Task: estimate the DFT (r2SCAN) result for LaNiPdAl5 [Imm2].
Answer: r2SCAN resistivity of a square wire of width 8 nm at 300 K 29.7 μΩ·cm

Task: estimate the DFT (r2SCAN) result for Ni2Zn3 [P4/m].
Answer: r2SCAN resistivity of a square wire of width 8 nm at 300 K 12.3 μΩ·cm

Task: estimate the DFT (r2SCAN) result for cubic Laves phase YRh2.
Answer: r2SCAN resistivity of a square wire of width 8 nm at 300 K 44.9 μΩ·cm

Q: What does DFT (r2SCAN) give for Mg2Pt5Zn3 [Cmmm]?
A: The r2SCAN resistivity of a square wire of width 8 nm at 300 K is 11.2 μΩ·cm.

Q: What does DFT (r2SCAN) give for Sr2Mg3Ga5 [C222]?
A: The r2SCAN resistivity of a square wire of width 8 nm at 300 K is 41.0 μΩ·cm.

Q: What does DFT (r2SCAN) give for Li4Pd2HF [P-6m2]?
A: The r2SCAN resistivity of a square wire of width 8 nm at 300 K is 10.3 μΩ·cm.